First-principles data

crystal & space group & theory & unit cell dimension a [Å] & lattice parameter b [Å] & lattice parameter c [Å] & volumetric mass density [g cm⁻³] & average distance from each atom to its closest neighbor [Å] & conventional-cell β [degrees] \\
\hline
Ba2Ta2O7 & C2/m & HSE06 & 7.929 & 10.59 & 5.510 & 5.492 & 1.992 & 102.0 \\